We ran SCAN on IrRu5MoW (Amm2, #38) and found that its mean density of states in a window of roughly ±0.2 eV centred on EF is 0.807 states/eV per atom.
We ran DFT-PBE on Mo2Re2TaP5 (Amm2, #38) (at 2.5 gigapascals) and found that its mean density of states in a window of roughly ±0.2 eV centred on EF is 0.509 states/eV per atom.
We ran DFT-PBEsol on TlPt5Si (P4/mmm, #123) (under biaxial strain of +2.25% in the (001) plane) and found that its a-axis length is 4.048 angstrom, its c lattice constant is 6.976 angstrom, its theoretical density is 17.55 g/cm3, its average nearest-neighbor distance ⟨dNN⟩ is 2.580 angstrom, its distance from silicon to the closest atom in its first coordination shell is 2.467 angstrom and its longest Si–neighbour distance in the first coordination sphere is 2.467 angstrom.
When Ta3SeI7 (P63mc, #186) is calculated with PBE0@PBE, the calculated E_gap is 1.87 eV.